Simulation summary

[r²SCAN] O as an interstitial at the interface of NiSi(101) on Si(111), 1.95×10¹⁴ per cm² (remark: another sort of site lies lower; an idealized interface; this method failed its lab check): relative energy of an interstitial in bulk silicon (main interface site as zero) = 0.60 eV, energy of an interstitial at the interface relative to the main interface site = 0.00 eV, energy with respect to the main interfacial site when replacing silicon in the first atomic layer of NiSi = -0.03 eV, energy of the interstitial configuration in the interior of the NiSi layer, measured from the primary interface site = 3.19 eV, relative energy (Ni site in bulk-like NiSi vs. main interface site) = 2.39 eV
[HSE] F as an interstitial at the interface of GeO2 on Ge(111), 1.79×10¹⁴ per cm² (remark: another sort of site lies lower; a nearly equal site gives another shift; energies inside the insulator are largely the cost of charging the slab; an idealized interface; this method failed its lab check): relative energy of an interstitial in bulk germanium (main interface site as zero) = 0.80 eV, energy of an interstitial at the interface relative to the main interface site = -0.03 eV, ΔE(X_O, interface) vs. main interface site = -0.48 eV
[r²SCAN] Cd substituting for Ga or In at the In0.25Ga0.75As/GaAs(001) interface, incorporated dose: 1.56x10^14 at/cm2: relative energy (Ga site in bulk-like In0.25Ga0.75As vs. main interface site) = -0.06 eV
[HSE] substitutional N on the As site at the Al0.25Ga0.75As/GaAs(001) interface, incorporated dose: 1.56x10^14 at/cm2: relative energy (As site in bulk-like GaAs vs. main interface site) = 0.34 eV, energy with respect to the main interfacial site when replacing arsenic in the first atomic layer of Al0.25Ga0.75As = 0.00 eV, relative energy (As site in bulk-like Al0.25Ga0.75As vs. main interface site) = 0.01 eV
[r²SCAN] zirconium impurity on the Ti site at the C49 TiSi2(010)/Si(001) interface, incorporated dose: 1.69x10^14 at/cm2 (remark: the contact is strongly strained; an idealized interface; this method failed its lab check): relative energy of an interstitial in bulk silicon (main interface site as zero) = 4.01 eV, relative energy of a dopant substituting for Ti in the 2nd atomic layer of C49-TiSi2 (main interface site = 0) = 0.00 eV, energy difference between X_Ti in bulk C49-TiSi2 and the impurity at the main interface site (bulk minus interface) = 0.48 eV
[HSE] Sb_Si at the SiO2/Si(001) interface, interface model with a dimer, incorporated dose: 1.69x10^14 at/cm2 (remark: a nearly equal site gives another shift; energies inside the oxide are probably several eV too high; an idealized interface; this method failed its lab check): relative energy when substituting for Si in the bulk-like region of Si (main interface site = 0) = -0.01 eV, E_rel (substitutional, Si atomic layer 3, main interface site = 0) = 0.03 eV, energy for Si-site substitution in the second atomic layer of Si with respect to the main interfacial site = 0.00 eV, relative energy (Si site in bulk-like SiO2 vs. main interface site) = 5.38 eV
[r²SCAN] substitutional B on the Si site at the Ti3SiC2(0001)/4H-SiC(0001) interface, incorporated dose: 3.05x10^14 at/cm2 (remark: a lone dopant may differ; an idealized interface; this method failed its lab check on Si and Ge): substitutional site energy on the Si site in the interior of 4H-SiC, relative to the main interface site = 1.82 eV, energy of the impurity substituting for Si in the fifth atomic layer of 4H-SiC, relative to the main interface site = 1.38 eV, ΔE for Si-site substitution in atomic layer 3 of 4H-SiC, relative to the main interface site = 0.98 eV, substitutional site energy at Si in the 4H-SiC atomic layer nearest the interface, measured from the main interface site = 0.00 eV, relative energy (Si site in bulk-like Ti3SiC2 vs. main interface site) = 1.11 eV
[r²SCAN] Cl_i at the NiSi2(110)/Si(110) interface, incorporated dose: 1.59x10^14 at/cm2 (remark: another sort of site lies lower; an idealized interface; this method failed its lab check): relative energy of an interstitial in bulk silicon (main interface site as zero) = 0.76 eV, energy change on moving the impurity from the main interface site to a substitutional site in the first silicon atomic layer = -1.04 eV, energy of an interstitial at the interface relative to the main interface site = 0.00 eV, relative energy (Si site in bulk-like NiSi2 vs. main interface site) = 1.07 eV, energy of the interstitial configuration in the interior of the NiSi2 layer, measured from the primary interface site = 3.52 eV
[r²SCAN] H as an interstitial at the interface of NiSi2(111) on Si(111), type A, 1.95×10¹⁴ per cm² (remark: another sort of site lies lower; an idealized interface; this method failed its lab check): relative energy of an interstitial in bulk silicon (main interface site as zero) = 1.35 eV, energy of an interstitial at the interface relative to the main interface site = 0.00 eV, energy of the interstitial configuration in the interior of the NiSi2 layer, measured from the primary interface site = 1.45 eV, relative energy (Si site in bulk-like NiSi2 vs. main interface site) = 0.62 eV
[HSE] interstitial sodium at the interface of GaAs grown on (001)-oriented germanium, incorporated dose: 1.55x10^14 at/cm2: relative energy of an interstitial in bulk germanium (main interface site as zero) = 0.06 eV, energy of an interstitial at the interface relative to the main interface site = -0.03 eV, energy of the interstitial configuration in the interior of the GaAs layer, measured from the primary interface site = 0.18 eV
[HSE] Mo impurity at the Ni site of the NiGe(001)/Ge(001) heterointerface, incorporated dose: 1.03x10^14 at/cm2 (remark: the contact is strongly strained; an idealized interface; the same calculation in r2SCAN failed its lab check): relative energy for Ni-site substitution in the 5th NiGe atomic layer (main interface site taken as zero) = 0.00 eV, relative energy (Ni site in bulk-like NiGe vs. main interface site) = 0.74 eV
[r²SCAN] Mn in place of Al, Ga or In at the interface of In0.5Al0.5As on In0.5Ga0.5As(001), 1.44×10¹⁴ per cm²: relative energy (In site in bulk-like In0.5Ga0.5As vs. main interface site) = 0.09 eV, relative energy (Ga site in bulk-like In0.5Ga0.5As vs. main interface site) = -0.02 eV, ΔE vs. main interface site (Ga site, In0.5Ga0.5As atomic layer 8) = -0.02 eV, relative energy for In-site substitution in the fourth In0.5Ga0.5As atomic layer (main interface site = 0) = 0.10 eV, relative energy for Ga-site substitution in the fourth In0.5Ga0.5As atomic layer (main interface site = 0) = 0.00 eV, energy at the Ga site in the second atomic layer of In0.5Ga0.5As relative to the main interface site = 0.01 eV
[HSE] Be in place of Ga at the interface of Pt(001) on GaAs(001), 1.56×10¹⁴ per cm² (remark: a nearly equal site gives another shift; a lone dopant may differ; an idealized interface; the same calculation in r2SCAN failed its lab check on Si and Ge): relative energy (Ga site in bulk-like GaAs vs. main interface site) = 0.57 eV, site energy for Ga-site substitution in the third atomic plane of GaAs (referenced to the main interfacial site) = 0.04 eV, energy with respect to the main interfacial site when replacing gallium in the first atomic layer of GaAs = 0.00 eV
[HSE] Se_As at the Pt(001)/GaAs(001) interface, incorporated dose: 1.56x10^14 at/cm2 (remark: a lone dopant may differ; an idealized interface; the same calculation in r2SCAN failed its lab check on Si and Ge): relative energy (As site in bulk-like GaAs vs. main interface site) = 1.30 eV, relative energy for As-site substitution in the fourth GaAs atomic layer (main interface site = 0) = 0.37 eV, energy at the As site in the second atomic layer of GaAs relative to the main interface site = 0.00 eV
[r²SCAN] substitutional Pt on the Au site at the Au(001)/InP(001) interface, incorporated dose: 1.43x10^14 at/cm2 (remark: an idealized interface; this method failed its lab check on Si and Ge): energy change on moving the impurity from the main interface site to a substitutional site in the first gold atomic layer = 0.00 eV, energy for Au-site substitution in the second atomic layer of Au with respect to the main interfacial site = 0.19 eV, relative energy when substituting for Au in the bulk-like region of Au (main interface site = 0) = 0.19 eV
[r²SCAN] In substituting for Ge or Si at the SiO2/Si0.5Ge0.5(001) interface, incorporated dose: 1.62x10^14 at/cm2 (remark: energies inside the insulator are largely the cost of charging the slab; an idealized interface; this method failed its lab check): relative energy (Ge site in bulk-like Si0.5Ge0.5 vs. main interface site) = 0.27 eV, relative energy (Si site in bulk-like Si0.5Ge0.5 vs. main interface site) = 0.19 eV, E(Si site, 6th atomic layer of Si0.5Ge0.5) − E(main interface site) = 0.14 eV, site energy for Si-site substitution in the third atomic plane of Si0.5Ge0.5 (referenced to the main interfacial site) = 0.00 eV, site energy for Ge-site substitution in the third atomic plane of Si0.5Ge0.5 (referenced to the main interfacial site) = 0.06 eV, energy at the Si site in the second atomic layer of Si0.5Ge0.5 relative to the main interface site = 0.24 eV